Simulation summary

CsMgAlP<sub>2</sub> [Cccm, No. 66], temperature: 300 / r2SCAN / lattice thermal conductivity along c at 300 K by the Boltzmann equation in r2SCAN: 6.71 W/(m K)
Cs2Pb2O3 [R-3m] / HSE06 / magnetic moment: 0.0 μB/atom
RbGeSbO<sub>5</sub> [Pna2<sub>1</sub>, No. 33] / G0W0 with spin-orbit coupling / theoretical band gap: 5.3 eV
BaNbO2N [P31] / r2SCANh / magnetic moment: 0.0 μB/atom
Cd2InTaN4 [I-4] / HSE06 / theoretical least direct gap: 2.81 eV / theoretical band gap with spin-orbit coupling: 1.95 eV / density: 7.82 g/cm³ / energy above competing phases: 185 meV/atom
MnOs<sub>3</sub> [P6<sub>3</sub>/mmc, No. 194] / r2SCAN / magnetic moment: 0.3 μB/atom
(10-3) HgCd<sub>3</sub>Sb<sub>3</sub>As<sub>2</sub>P<sub>3</sub> surface [P2<sub>1</sub>, No. 4] / r2SCAN (remark: perhaps lowered by a distortion) / surface energy: 0.4 J/m2
As<sub>2</sub>TeS<sub>2</sub> [Pnn2, No. 34] / r2SCAN / formation energy: -0.1 eV/atom
BaLa4Si3O13 [P-6] / r2SCAN / volume: 14 Å³/atom
Pd<sub>2</sub>TiO<sub>6</sub> [C2/m, No. 12] / HSE06 / theoretical least direct gap: 2.46 eV
Ni3Ge2 [Pnma] / r2SCAN / shear modulus: 73 GPa / Young's modulus: 193 GPa
CaPd<sub>3</sub>O<sub>6</sub> [Cmmm, No. 65] / r2SCAN / volume: 12 Å³/atom